compound	case	functional	remark	IR band intensity per simulation cell (electric field along the surface normal) [km/mol]
α-quartz SiO2(0001) surface with 9.7 geminal silanols/nm²	band of the umbrella of CH3 bonded to Si (3 modes per cell) at the reacting site after the step O-H* + SiMe3(NMe2) → O-SiMe3* + HNMe2, 1.4 nm² cell	DFT-PBEsol	not checked against measurements; the product may have lower forms	19